Calculated properties

| crystal | case | theory | result |
|---|---|---|---|
| ZrI4 adsorbed on α-cristobalite SiO2(101) with 4.9 single silanols per nm² | coverage 0.61 per nm², intact | r²SCAN+rVV10 | deformation energy of the surface 0.19 eV; deformation energy of the adsorbate 0.35 eV; interaction energy of the deformed adsorbate and surface -1.58 eV; nonlocal dispersion term of the adsorption energy -0.45 eV; zero-point energy change on adsorption 0.01 eV; highest harmonic wavenumber of the adsorbate 243 cm-1 |
| GaEt3 adsorbed on Si(111), with one H on each top Si atom | not dissociated, surface concentration 0.87E14 cm-2 | r²SCAN+rVV10 | deformation energy of the surface 0.01 eV; deformation energy of the adsorbate 0.02 eV; interaction energy of the deformed adsorbate and surface -0.55 eV; nonlocal dispersion term of the adsorption energy -0.39 eV |